First-principles data

Au5 Si2 Sr1 (No. 71) by r²SCAN -> theoretical band gap in the presence of spin-orbit coupling 0.00 eV
Li1 S3 Se1 Sn2 (No. 166) by HSE06 -> theoretical VBM–CBM gap 0.00 eV
Cs2Ag2GeS4 (Fddd) by r2SCAN + spin-orbit coupling -> spin splitting of the valence band 0.00 meV, spin-splitting coefficient α_VB 0.00 eV Å, conduction band spin-splitting energy 0.00 meV, spin-splitting parameter α of the conduction band 0.00 eV Å
Ba1 F1 S2 Sc1 (No. 123) by r2SCAN + spin-orbit coupling -> r2SCAN E_g w/ SOC 1.63 eV
Cu1 Ga11 La1 (No. 12) by r²SCAN -> bare conduction-electron plasma energy E_p 5.92 eV, minimum unscreened ħω_p over polarizations 5.27 eV, first (lowest) plasmon energy 13.36 eV, plasmonic FOM (−Re ε/Im ε) at 633 nm 1.0, fraction of incident sunlight absorbed by an opaque specimen 19 %, luminous transmittance of a 10 nm thick film 10 %
MgHf2Ga2 (P4/mbm) by r²SCAN -> per-atom electron population of the occupied Hf(5d) states 3.2, occupied Hf 5d band center relative to the Fermi level -2.06 eV, per-atom electron population of the occupied Ga(4s) states 1.1, occupied Ga 4s band center relative to the Fermi level -7.11 eV, per-atom electron population of the occupied Ga(4p) states 2.7, occupied Ga 4p band center relative to the Fermi level -2.87 eV
Ga2 Pd9 Sr1 (No. 141) by r²SCAN -> real permittivity ε′ at 633 nm -2.4, optical dielectric constant (imaginary part, 633 nm) 20
Nb1 O6 Ru1 Sr2 (No. 87) by r²SCAN -> reflectivity at 450 nm 27 %, reflectivity at 550 nm 30 %, reflectivity at 633 nm 28 %, reflectivity at 650 nm 26 %
CsBiMnCl6 (P312) by r2SCAN+U+rVV10 -> nearest-neighbour Mn–Cl distance 2.55 angstrom, nearest-neighbour Bi–Cl distance 2.72 angstrom, nearest-neighbour Cs–Cl distance 3.43 angstrom
B1 Pd2 Rh4 Sn2 (No. 139) by r²SCAN -> reflectivity at 450 nm 57 %, reflectivity at 550 nm 59 %, reflectivity at 633 nm 63 %, reflectivity at 650 nm 63 %
Bi2 Ga1 Sr1 (No. 129) by r2SCAN+rVV10 -> density of states at the Fermi level with spin-orbit coupling 0.34 per eV per atom
Cu1 Ga2 Ti3 (No. 123) by r²SCAN -> worst-axis ρ_0λ 20.5 ×10⁻¹⁶ Ω m²
Am1 Ca1 Li6 O6 (No. 163) by r²SCAN -> magnitude of the Am spin magnetic moment with spin-orbit coupling 4.47 μB, total spin magnetic moment with spin-orbit coupling 4.86 μB per formula unit
Cs2TbHoS4 (P-3m1) by r2SCAN+rVV10 -> ab-plane hole mass 0.87 m0, hole effective mass along the c axis 12 m0
Nb2 Se1 (No. 12) by r²SCAN -> bare conduction-electron plasma energy E_p 2.45 eV, minimum unscreened ħω_p over polarizations 2.14 eV, first (lowest) plasmon energy 21.85 eV, fraction of incident sunlight absorbed by an opaque specimen 43 %, luminous transmittance of a 10 nm thick film 22 %, spectral width of the hyperbolic regime 0.00 eV
Cu1 Mn1 O4 Pd1 (No. 74) by r2SCAN+U -> maximum sphere-projected spin moment 3.43 μB, average spin splitting within 1 eV below the valence band maximum 0.032 eV, average spin splitting in the lowest 1 eV of unoccupied states 0.038 eV, altermagnetic stabilisation energy, min E_other − min E_AM 1.4 meV per magnetic atom
Cl6 H1 K1 Ru1 (No. 2) by r2SCAN+rVV10 -> magnetization M 0.00 Bohr magnetons per atom
Fe17O18 (P-1) by r2SCAN+U -> nearest-neighbour Fe–O distance 1.99 angstrom
Bi1 O3 Sc1 (No. 148) by r²SCAN -> per-atom electron population of the occupied O(2p) states 5.0, barycentre of the filled part of the O 2p band referenced to the valence band edge E_v -2.75 eV
H5 K2 Mn1 (No. 123) by r²SCAN -> Mn quadrupolar coupling constant C_Q (absolute value) 0.847 MHz, highest ν_NQR(Mn) 0.254 MHz
Ag1 Ba1 Ge1 Ir1 (No. 129) by r²SCAN -> theoretical band gap in the presence of spin-orbit coupling 0.00 eV
Cr1 Fe3 Hf2 (No. 166) by r²SCAN -> electronic density of states at the Fermi level N(E_F) 0.78 per eV per atom
Al8 Au3 Y3 (No. 12) by r²SCAN -> Y 4d PDOS at E_F (states/eV/Y atom) 0.95, Au 5d PDOS at E_F (states/eV/Au atom) 0.12, Al 3p PDOS at E_F (states/eV/Al atom) 0.25
RbGdMnS3 (Cmcm) by r2SCAN+rVV10 -> per-atom electron population of the occupied Rb(4p) states 6.0, barycentre of the filled part of the Rb 4p band referenced to the valence band edge E_v -10.46 eV, per-atom electron population of the occupied Gd(5d) states 1.9, per-atom electron population of the occupied Gd(4f) states 7.1, barycentre of the filled part of the Gd 4f band referenced to the valence band edge E_v -4.32 eV, per-atom electron population of the occupied Mn(3d) states 5.4